Calculated properties

Ga$_2$O$_3$ (amorphous), O atom (bonded to 3 Ga; 3.93 Å from the defect) at interstitial H (charge -1; as a hydroxyl; nearest metals Ga at 2.4 Å, Ga at 2.5 Å, Ga at 2.8 Å, Ga at 3.0 Å and Ga at 3.0 Å)
functional: HSE06 on r2SCAN geometries
remark: such values missed their lab check; a learned potential made the glass; metals trap two of the electrons; includes a lasting rearrangement of the glass
quadrupole coupling C_Q of ¹⁷O: 4.93 MHz

amorphous indium gallium oxide with an atomic In:Ga ratio of 1:2, O atom (bonded to 1 In and 2 Ga at 1.84 to 2.14 Å), quenched, defect-free, sample ID 3
functional: LAK on r2SCAN geometries
remark: such values missed their lab check; a learned potential made the glass
quadrupole coupling C_Q of ¹⁷O: 5.35 MHz

amorphous indium zinc oxide with an atomic In:Zn ratio of 1:5, O atom (bonded to 1 In and 3 Zn at 1.94 to 2.33 Å), quenched, defect-free, sample ID 6
functional: r2SCAN with semicore states
remark: such values missed their lab check; a learned potential made the glass
quadrupole coupling C_Q of ¹⁷O: -2.40 MHz

amorphous multicomponent oxide with In, Ga and Zn cations in a mole ratio of 1:1:2, O atom (bonded to 3 In and 1 Zn; 3.77 Å from the defect) at interstitial H (charge +1; as a hydroxyl; nearest metals Ga at 2.5 Å, Zn at 2.6 Å, Ga at 2.7 Å, In at 2.7 Å and In at 2.8 Å)
functional: HSE06 on r2SCAN geometries
remark: such values missed their lab check; a learned potential made the glass; includes a lasting rearrangement of the glass
quadrupole coupling C_Q of ¹⁷O: -2.41 MHz

amorphous gallium zinc oxide with an atomic Ga:Zn ratio of 5:1, O atom (bonded to 2 Ga and 1 Zn; 2.42 Å from the defect) at an O vacancy with one H 2.4 Å away (charge -1; as H on metal; the missing O was bonded to 2 Ga and 1 Zn; the metals nearest to the vacant site are Ga at 1.5 Å, Zn at 1.7 Å, Ga at 2.1 Å, Ga at 2.6 Å and Ga at 2.9 Å)
functional: DFT (r2SCAN)
remark: such values missed their lab check; a learned potential made the glass; metals trap two of the electrons
quadrupole coupling C_Q of ¹⁷O: 5.36 MHz
field-gradient asymmetry η: 0.35

amorphous In-Ga-Zn oxide (In:Ga:Zn = 1:4:1), O atom (bonded to 1 In and 2 Ga; 1.72 Å from the defect) at interstitial H (charge +1; as a hydroxyl; nearest metals Ga at 2.3 Å, Zn at 2.3 Å, Ga at 2.4 Å, Ga at 2.5 Å and In at 2.8 Å)
functional: DFT (r2SCAN)
remark: such values missed their lab check; a learned potential made the glass
quadrupole coupling C_Q of ¹⁷O: 4.83 MHz
field-gradient asymmetry η: 0.44

amorphous In-Ga-Zn oxide (In:Ga:Zn = 2:3:1), O atom (bonded to 2 Ga and 1 Zn; 3.06 Å from the defect) at an O vacancy with one H 3.9 Å away (charge -1; as H on metal; the missing O was bonded to 1 In, 2 Ga and 1 Zn; the metals nearest to the vacant site are Zn at 1.5 Å, Ga at 1.8 Å, Ga at 2.1 Å, Zn at 2.6 Å and In at 3.6 Å)
functional: DFT (r2SCAN)
remark: such values missed their lab check; a learned potential made the glass; metals trap two of the electrons, and in HSE06 such forms are almost never as stable as charge +1
quadrupole coupling C_Q of ¹⁷O: 5.10 MHz
field-gradient asymmetry η: 0.38

amorphous In-Ga-Zn oxide (In:Ga:Zn = 3:1:2), O atom (neighbours Zn at 1.98 Å (which has 4 O), Zn at 2.04 Å (4 O), In at 2.18 Å (5 O), In at 2.26 Å (5 O); 2.41 Å from the defect) at an O vacancy (charge +2; the missing O was bonded to 2 In and 1 Zn; nearest metals Zn at 2.2 Å, In at 2.6 Å, In at 2.6 Å, Zn at 2.9 Å and In at 3.1 Å)
functional: LAK on r2SCAN geometries
remark: such values missed their lab check; a learned potential made the glass; the sign means little, as η is near 1
quadrupole coupling C_Q of ¹⁷O: -1.03 MHz
field-gradient asymmetry η: 0.90

amorphous In-Ga oxide (In:Ga = 1:1), O atom (bonded to 3 Ga; 2.00 Å from the defect) at an O vacancy (charge +2; the missing O was bonded to 3 Ga; nearest metals Ga at 2.0 Å, Ga at 2.2 Å, Ga at 2.3 Å, Ga at 3.2 Å and In at 3.5 Å)
functional: DFT (r2SCAN)
remark: such values missed their lab check; a learned potential made the glass
quadrupole coupling C_Q of ¹⁷O: 5.00 MHz
field-gradient asymmetry η: 0.73

amorphous gallium zinc oxide with an atomic Ga:Zn ratio of 1:2, O atom (bonded to 1 Ga and 2 Zn at 1.88 to 1.94 Å), quenched, defect-free, sample ID 7
functional: LAK on r2SCAN geometries
remark: such values missed their lab check; a learned potential made the glass; the sign means little, as η is near 1
quadrupole coupling C_Q of ¹⁷O: -3.11 MHz

amorphous In-Ga-Zn oxide (In:Ga:Zn = 10:1:1), O atom (bonded to 2 In, 1 Ga and 1 Zn; 3.15 Å from the defect) at interstitial H (charge +1; as a hydroxyl; nearest metals Zn at 2.5 Å, In at 2.8 Å, In at 2.9 Å, In at 2.9 Å and In at 3.0 Å)
functional: HSE06 on r2SCAN geometries
remark: such values missed their lab check; a learned potential made the glass
quadrupole coupling C_Q of ¹⁷O: -2.29 MHz

amorphous Ga-Zn oxide (Ga:Zn = 1:1), O atom (bonded to 1 Ga and 2 Zn; to 1 Ga and 3 Zn without the defect; 2.10 Å from the defect) at interstitial H (charge +1; as a hydroxyl; nearest metals Ga at 2.4 Å, Zn at 2.6 Å, Zn at 2.9 Å, Ga at 3.2 Å and Zn at 3.2 Å)
functional: DFT (r2SCAN)
remark: such values missed their lab check; a learned potential made the glass; includes a lasting rearrangement of the glass
quadrupole coupling C_Q of ¹⁷O: -3.81 MHz
field-gradient asymmetry η: 0.64

amorphous multicomponent oxide with In, Ga and Zn cations in a mole ratio of 3:2:1, O atom (bonded to 1 In and 2 Ga; 3.90 Å from the defect) at an O vacancy (charge +2; the missing O was bonded to 2 In, 1 Ga and 1 Zn; nearest metals In at 2.3 Å, In at 2.3 Å, Ga at 2.3 Å, Zn at 2.4 Å and Ga at 3.6 Å)
functional: DFT (r2SCAN)
remark: such values missed their lab check; a learned potential made the glass; includes a lasting rearrangement of the glass
quadrupole coupling C_Q of ¹⁷O: 4.56 MHz
field-gradient asymmetry η: 0.85

amorphous Ga-Zn oxide (Ga:Zn = 2:1), O atom (bonded to 1 Ga and 2 Zn at 1.82 to 1.95 Å), defect-free, quenched sample 8
functional: LAK on r2SCAN geometries
remark: such values missed their lab check; a learned potential made the glass
quadrupole coupling C_Q of ¹⁷O: 4.49 MHz

amorphous indium gallium oxide with an atomic In:Ga ratio of 3:1, O atom (bonded to 2 In and 1 Ga; 2.73 Å from the defect) at two interstitial H from a split H2 (charge 0; as one H on metal and a hydroxyl; the metals nearest to either H are In at 1.9 Å, In at 2.4 Å, Ga at 2.4 Å, In at 2.5 Å and In at 2.9 Å)
functional: DFT (r2SCAN)
remark: such values missed their lab check; a learned potential made the glass
quadrupole coupling C_Q of ¹⁷O: 4.71 MHz
field-gradient asymmetry η: 0.61

amorphous indium zinc oxide with an atomic In:Zn ratio of 5:1, O atom (bonded to 4 In at 2.07 to 2.23 Å), quenched, defect-free, sample ID 4
functional: LAK on r2SCAN geometries
remark: such values missed their lab check; a learned potential made the glass
quadrupole coupling C_Q of ¹⁷O: -2.81 MHz

amorphous multicomponent oxide with In, Ga and Zn cations in a mole ratio of 1:2:1, O atom (bonded to 2 In and 2 Zn; 3.79 Å from the defect) at an O vacancy holding one H (charge -1; as H on metal; the missing O was bonded to 1 In, 1 Ga and 1 Zn; nearest metals Ga at 1.8 Å, Zn at 2.1 Å, In at 2.6 Å, Zn at 3.0 Å and Ga at 3.2 Å)
functional: HSE06 on r2SCAN geometries
remark: such values missed their lab check; a learned potential made the glass; it may ionize in a larger cell; metals trap two of the electrons, and in HSE06 such forms are almost never as stable as charge +1
quadrupole coupling C_Q of ¹⁷O: 1.07 MHz

amorphous indium zinc oxide with an atomic In:Zn ratio of 1:2, O atom (bonded to 1 In and 3 Zn; 3.22 Å from the defect) at an O vacancy (charge 0; the missing O was bonded to 2 In and 2 Zn; nearest metals Zn at 1.7 Å, In at 2.1 Å, In at 2.1 Å, Zn at 2.7 Å and Zn at 3.3 Å)
functional: LAK on r2SCAN geometries
remark: such values missed their lab check; a learned potential made the glass; it may ionize in a larger cell
quadrupole coupling C_Q of ¹⁷O: 2.02 MHz

amorphous In-Ga oxide (In:Ga = 1:5), O atom (bonded to 2 Ga; 3.57 Å from the defect) at interstitial H (charge +1; as a hydroxyl; nearest metals Ga at 2.5 Å, In at 2.6 Å, Ga at 2.6 Å, Ga at 2.7 Å and In at 2.8 Å)
functional: LAK on r2SCAN geometries
remark: such values missed their lab check; a learned potential made the glass; the sign means little, as η is near 1
quadrupole coupling C_Q of ¹⁷O: -4.43 MHz

amorphous In-Zn oxide (In:Zn = 1:1), O atom (bonded to 2 In and 1 Zn; to 3 In and 1 Zn without the defect; 3.30 Å from the defect) at an O vacancy (charge 0; the missing O was bonded to 1 In and 3 Zn; nearest metals In at 1.5 Å, Zn at 1.9 Å, Zn at 2.2 Å, Zn at 2.9 Å and Zn at 3.3 Å)
functional: HSE06 on r2SCAN geometries
remark: such values missed their lab check; a learned potential made the glass; the sign means little, as η is near 1
quadrupole coupling C_Q of ¹⁷O: -3.43 MHz

amorphous multicomponent oxide with In, Ga and Zn cations in a mole ratio of 2:1:1, O atom (bonded to 1 In and 2 Ga; 3.41 Å from the defect) at interstitial H (charge -1; as a hydroxyl; nearest metals In at 2.4 Å, Ga at 2.5 Å, In at 2.8 Å, In at 2.8 Å and In at 3.2 Å)
functional: HSE06 on r2SCAN geometries
remark: such values missed their lab check; a learned potential made the glass; it may ionize in a larger cell; metals trap two of the electrons, and in HSE06 such forms are almost never as stable as charge +1; includes a lasting rearrangement of the glass; the sign means little, as η is near 1
quadrupole coupling C_Q of ¹⁷O: 5.11 MHz

In$_2$O$_3$ (amorphous), O atom (bonded to 4 In; 2.78 Å from the defect) at an O vacancy holding one H (charge -1; as H on metal; the missing O was bonded to 4 In; nearest metals In at 1.9 Å, In at 2.2 Å, In at 2.4 Å, In at 2.4 Å and In at 3.4 Å)
functional: LAK on r2SCAN geometries
remark: such values missed their lab check; a learned potential made the glass; it may ionize in a larger cell; metals trap two of the electrons, and in HSE06 such forms are almost never as stable as charge +1; includes a lasting rearrangement of the glass
quadrupole coupling C_Q of ¹⁷O: 4.18 MHz

amorphous multicomponent oxide with In, Ga and Zn cations in a mole ratio of 1:1:4, O atom (bonded to 1 In, 1 Ga and 2 Zn at 1.87 to 2.52 Å), quenched, defect-free, sample ID 6
functional: LAK on r2SCAN geometries
remark: such values missed their lab check; a learned potential made the glass
quadrupole coupling C_Q of ¹⁷O: 1.30 MHz

amorphous indium gallium oxide with an atomic In:Ga ratio of 2:1, O atom (bonded to 2 In and 1 Ga; 3.40 Å from the defect) at interstitial H (charge -1; as H on metal; nearest metals In at 1.7 Å, Ga at 2.6 Å, In at 2.8 Å, In at 3.0 Å and In at 3.4 Å)
functional: DFT (r2SCAN)
remark: such values missed their lab check; a learned potential made the glass; usually not the lowest form at this charge; includes a lasting rearrangement of the glass
quadrupole coupling C_Q of ¹⁷O: 5.14 MHz
field-gradient asymmetry η: 0.59

InGaZnO$_4$ (amorphous, quench rate = 3 K/ps), O atom (bonded to 1 In and 2 Ga at 1.86 to 2.16 Å), quenched, defect-free, sample ID 6
functional: r2SCAN with semicore states
remark: such values missed their lab check; a learned potential made the glass
quadrupole coupling C_Q of ¹⁷O: 5.62 MHz

amorphous multicomponent oxide with In, Ga and Zn cations in a mole ratio of 2:1:3, O atom (bonded to 1 In, 2 Ga and 1 Zn; 3.53 Å from the defect) at an O vacancy (charge 0; the missing O was bonded to 1 In, 1 Ga and 2 Zn; nearest metals Zn at 1.6 Å, Zn at 1.6 Å, In at 2.0 Å, Ga at 2.3 Å and Zn at 3.3 Å)
functional: LAK on r2SCAN geometries
remark: such values missed their lab check; a learned potential made the glass; the sign means little, as η is near 1
quadrupole coupling C_Q of ¹⁷O: -2.09 MHz

amorphous multicomponent oxide with In, Ga and Zn cations in a mole ratio of 4:1:1, O atom (bonded to 3 In and 1 Ga at 1.95 to 2.20 Å), quenched, defect-free, sample ID 5
functional: r2SCAN with semicore states
remark: such values missed their lab check; a learned potential made the glass
quadrupole coupling C_Q of ¹⁷O: 2.87 MHz